amorphous SiO₂ with 4.1 OH per 100 Å² of surface, reaction [C4H7O2]* + HfCl4 → Cl* + [C4H7O2]HfCl3 at a full inhibitor layer of butanoic acid (bound by nPrCOOH + OH* → C4H7O2* + H2O; 3.4 per nm²), 1.45 nm² supercell
functional: rev-vdW-DF2//r2SCAN+rVV10
remark: not checked against measurements; one patch of a glass that a learned potential made; the separated products may be too high; the slab has a lower form
reaction energy (from the separated reactants to the separated products): 0.41 eV

bond scission in Ta(HBr)(NH₂)* to give Ta(NH₂)* and HBr* on the N-terminated ε-TaN(10-11) slab
functional: rev-vdW-DF2
remark: this method puts whole depositions too far uphill
reaction energy (each species adsorbed separately): -0.13 eV

otherwise adsorbate-free Si₀.₇₅Ge₀.₂₅(001) 2×1 surface, epitaxially strained to Si (−1.0%), reaction Cl* + H* → HCl(g) (recombinative desorption) at the two atoms of one dimer (Si-Cl and Ge-H), 2.36 nm² surface cell
functional: r2SCAN+rVV10
remark: not checked against measurements; one random arrangement of the alloy
reaction energy (to the separated products): 2.44 eV
reaction energy (to the adsorbed products, before desorption): 2.10 eV
desorption energy of the gaseous product: 0.34 eV

SiI₃_ad → SiI₂_ad + I_ad on δ-Ni₂Si (100) (Ni-terminated, axes b < a < c)
functional: optB88-vdW//rev-vdW-DF2
remark: not checked against measurements; a bond is so stretched that an adsorbate may be little more than its pieces
reaction energy (each species adsorbed separately): -0.82 eV

reaction C6H6* → CHCHCHCHCHCH* on Rh(111)
functional: r2SCAN+rVV10//rev-vdW-DF2
remark: not checked against measurements; the slab's lower magnetic state isn't used
reaction energy (each species adsorbed separately): 0.81 eV

amorphous Si₃N₄ with surface densities of 4.3 NH₂ and 4.3 NH per nm², reaction PH2(tBu) → C4H10P* + H* (by P-H scission, with the H going to the surface's N, opening one of the surface's Si-N bonds; PH2(tBu) = (tert-butyl)phosphine), 1.16 nm² supercell
functional: ωB97M-V//r2SCAN+rVV10
remark: not checked against measurements; its edge-sharing tetrahedra may be unusually reactive; one patch of a glass that a learned potential made; the slab has a lower form
reaction energy (from the separated reactants to the adsorbed products): 0.30 eV

SiHCl₂_ad → SiCl₂_ad + H_ad on TiSi₂(021) (C49 phase, Si termination, axes b > c > a)
functional: RPBE//rev-vdW-DF2
remark: not checked against measurements
reaction energy (each species adsorbed separately): -0.25 eV

(2×1) Si(100) with H on every dimer atom, one each, etch step (*Si)SiCl3 + HCl(g) → *SiH + SiCl4(g) (HCl breaking the last Si-Si back bond; once the site has reacted with 2 HCl), 1.18 nm² surface cell
functional: rev-vdW-DF2//r2SCAN+rVV10
remark: not checked against measurements; other bonds change too
reaction energy (from the separated reactants to the separated products): -0.83 eV
reaction energy (from the separated reactants to the adsorbed products, before desorption): 0.34 eV

amorphous HfO2 with 6.7 OH per nm², reaction Hf(NMe2)4 → HfC8H24N4(H)* (in which the surface's O-H bond parts, with what it took from the surface in brackets; Hf(NMe2)4 = tetrakis(dimethylamido)hafnium) at a full inhibitor layer of butanethiol (bound by BuSH + OH* → C4H9S* + H2O; 3.3 per nm²), less one molecule per cell,, 1.19 nm² cell
functional: r2SCAN+rVV10
remark: not checked against measurements; one patch of a glass that a learned potential made
reaction energy (from the separated reactants to the adsorbed products): -2.04 eV

CH₃C(CH₂)(CH₃)N(ads) → CH₃C(CH₂)CH₃(ads) + N(ads) on Si-terminated Mo₃Si(110)
functional: rev-vdW-DF2
remark: not checked against measurements
reaction energy (each species adsorbed separately): 1.01 eV

the reaction Mo(PF3)2* → Mo(PF3)* + PF3* on Si-terminated tetragonal MoSi2(112)
functional: r2SCAN+rVV10//rev-vdW-DF2
remark: this method puts whole depositions too far uphill
reaction energy (each species adsorbed separately): 1.39 eV

reaction Mo(N(CH3)2)2* + H* → Mo(N(CH3)2)* + HN(CH3)2* on Mo(111)
functional: optB88-vdW//rev-vdW-DF2
remark: this method puts whole depositions too far uphill
reaction energy (each species adsorbed separately): 0.70 eV